Crystal & Case & Functional & Remark & Result \\
\hline
free-standing (001) slab of monoclinic (P21/c) ZrO$_{2}$ with 8 cation layers & relaxed in-plane lattice parameters, as-cut surface areas, clean surfaces & PBEsol on r2SCAN+rVV10 geometries & not checked against measurements & E$_{surf}$ (mean of both faces) 1.40 J m-2; ΔE vs. bulk monoclinic (P21/c) 294.1 meV per cation; absolute difference in E$_{vac}$ between the top and bottom surfaces 0.00 eV \\
free-standing (100) slab of monoclinic (P21/c) HfO$_{2}$ with 6 cation layers & NH$_{3}$ adsorbed on both faces, 2 per 27 Å² on each & PBEsol on r2SCAN+rVV10 geometries & not checked against measurements & E$_{surf}$ (mean of both faces, relative to the crystal and free NH3 at 0 K) 0.37 J m-2; energy above the monoclinic bulk (space group P21/c), with NH$_{3}$ referenced to the free molecule at 0 K 104.3 meV per cation; adsorption energy per NH$_{3}$ relative to the bare film (negative if favorable) -1.228 eV \\